| Crystal | Case | Method | Remark | Result |
|---|---|---|---|---|
| diamond-cubic germanium | Ti_i center, net spin 2 μB at charge +2 and 3 μB at charge +1 | HISS | such values missed their lab check | vertical transition energy for radiative electron capture, initial charge state +2 0.68 eV; vertical electron photoionization energy of the defect in charge state +1 0.78 eV; vertical emission energy for radiative hole capture at charge state +1 0.28 eV; vertical photoionization energy for hole emission from charge state +2 0.39 eV |
| reaction Ru(dmbd)(CO)3* + O* → Ru(CO)3* + CH3C(CH2)C(CH2)(CH3)O* on Ru(0001) precovered with 5.0 O per nm² | 1.59 nm² cell, dmbd: 2,3-dimethylbutadiene | rev-vdW-DF2 | this method missed its lab check on clean surfaces' barriers; only an estimate, as no saddle converged | ΔE‡ from the separately adsorbed reactants 3.52 eV |